chlorinated rutile TiO2(110), with 2.6 terminal Cl and 2.6 bridging Cl per nm², C atom (bonded to 2 H, C and S) of intact adsorbed EtSH, coverage 0.87 per nm² | r2SCAN+rVV10 | carbon–hydrogen bond length 1.09 Å | bond length d(C-C) 1.52 Å | carbon–sulfur bond length 1.82 Å | height above the topmost non-hydrogen atom of the adsorbate-free surface 0.5 Å
OH- and NH-covered beta-phase Si3N4(0001) (6.0 and 6.0 per nm², respectively), C atom (bonded to 3 H and Ga; one of 3 alike) of intact adsorbed GaMe3, θ = 0.67 nm⁻² | r2SCAN+rVV10 (remark: the surface is metastable, as it has a lower form) | carbon–hydrogen bond length 1.09 Å | carbon–gallium bond length 1.97 Å | height above the topmost non-hydrogen atom of the adsorbate-free surface 2.4 Å